At the TASK level, a (001)-oriented film of ZrS2 (around 13 Å in thickness) shows an ionisation energy of 6.05 eV.
According to HISS, monoclinic BaCF (010) [C2/m, no. 12] (10.8 Å slab) has an ionisation energy of 5.29 eV.
According to HSE06 hybrid DFT, orthorhombic Sr2PtH6 (110) [Cmce, no. 64] (7.7 Å slab) has an ionisation energy of 4.53 eV.
At the HSE06 hybrid DFT level, triclinic Cd3Hg2STe4 (010) [P1, no. 1] (9.0 Å slab) shows an ionisation energy of 5.72 eV.
At the HLE16 level, a (100) film of Rb2NiH4 (about 9 Å thick (on the ordered crystal's own axes), with F for the outermost H) shows an ionisation energy of 5.36 eV.
According to HSE06+D3, a free-standing 2D crystal of orthorhombic GaSF [Pnnm, no. 58] (1-layer) has an ionisation energy of 9.41 eV.
At the HSE06 hybrid DFT level, a neutral S vacancy in a sheet of Hf3S2SeTe3 (36-atom simulation cell) (remark: doubtful: the k-mesh, or the interpolation on it, may be too coarse) shows an ionisation energy of 4.51 eV.
At the DFT-LDA level, NiAs-type MgTe (11-20) [P6_3/mmc, no. 194] (12.5 Å slab) shows an ionisation energy of 5.88 eV.